compound, case, functional, remark, result
α-cristobalite SiO2(101) surface with 4.9 single silanol groups/nm², "reaction O-Sn(tBu)(NMe2)2* + H2O → O-Sn(tBu)(NMe2)(OH)* + HNMe2 (co-reactant's ligand exchange; following O-H* + Sn(tBu)(NMe2)3 → O-Sn(tBu)(NMe2)2* + HNMe2; the grafted Sn is bonded to one O of the surface), slab area 1.63 nm² per cell", r2SCAN+rVV10, -, vacuum-referenced highest occupied level of the reacted slab once any volatile product has desorbed -5.73 eV; E_LUMO of the reacted slab vs. vacuum (any gas-phase product removed) -2.00 eV; change in outward dipole moment per cell from the pre-reaction to the post-reaction surface (any gaseous product removed) -0.11 e Å
"Si(100)-(2×1), with one F on each dimer atom", "etch step F2(g) → F (on a further Si) + F (on the site's own Si), with the surface's Si-Si (the named bond) parted (the first reaction of F2 near the Si-Si back bond of (*O)(*Si)(*SiF)SiF; O inserted in one of its back bonds), 1.18 nm² cell", r2SCAN+rVV10, "its k-points omit Γ, so the gap may be too wide", "vacuum-aligned HOMO level of the starting slab -6.86 eV; position of the slab's lowest empty level prior to reaction, with the vacuum level set to zero -5.20 eV"
β-Si3N4(0001) with NH2 and NH coverages of 6.0 and 6.0 nm⁻², "etch step (*N)2(*NH)Si(OH) + H2O(g) + NH3(g) → (*N)2Si(OH)2···*NH2 + NH3(g) (H2O adding across the Si-N back bond (to *NH), with NH3 as the proton's relay), supercell cross-section 1.50 nm²", r2SCAN+rVV10, -, "vacuum-aligned HOMO level of the starting slab -4.49 eV; position of the slab's lowest empty level prior to reaction, with the vacuum level set to zero -0.58 eV; vacuum-referenced energy of the slab's highest occupied state after reaction and desorption of any volatile product -4.39 eV; slab LUMO energy vs. vacuum after reaction, with any gas-phase product removed -0.60 eV"